compound & case & method & remark & result \\
\hline
SiF(CH3)3 adsorbed on Ir(111) & - & detailed balance with unit sticking on r²SCAN+rVV10//rev-vdW-DF2 & the same calculation in rev-vdW-DF2 missed its lab check on binding energies & log10 of the desorption rate constant in s⁻¹ (200 °C) 9.8; log10 of the desorption rate constant in s⁻¹ (300 °C) 10.6; log10 of the desorption rate constant in s⁻¹ (400 °C) 11.2 \\
(100) surface of Si$_{0.5}$Ge$_{0.5}$ in the 2×1 reconstruction with one H at each end of every dimer & etch step (*Si)Si(OH)3 + H2O(g) → *SiH + Si(OH)4(g) (H2O breaking the last Si-Si back bond; once the site has reacted with 2 H2O), Si–O = 1.63/1.64/1.65 Å and Si–Si = 2.36 Å at the reacting Si before scission of its 2.36 Å bond, 1.22 nm² supercell & RPBE//r²SCAN+rVV10 & r2SCAN+rVV10 missed its lab check on barriers; one random arrangement of the alloy & activation barrier (from the adsorbed state) 1.41 eV; transition-state energy (relative to the separated reactants) 1.25 eV \\